First-principles data

Crystal; System; Functional; Remark; Principal value of A(⁴⁷Ti) with the smallest magnitude [MHz]; Intermediate-magnitude principal value of the ⁴⁷Ti hyperfine tensor [MHz]; Principal titanium-47 hyperfine parameter of greatest magnitude [MHz]; Core spin-polarisation contribution to the ⁴⁷Ti Fermi contact term [MHz]
rutile (TiO2); Va_{O} center, charge +1, spin 1/2, about Cs symmetry, nucleus: Ti with 6 O at 1.91 to 1.99 Å, 3.51 Å from the atom with the most spin; hybrid DFT (HSE06); "hardly checked against measurements for such a metal; the defect's images may have set the spin's place; much of the isotropic part may be the PAW potential's error; its structure isn't quite that of the measured centre; the orbital term is left out, and may be large"; -2.58; -2.93; -4.21; 1.29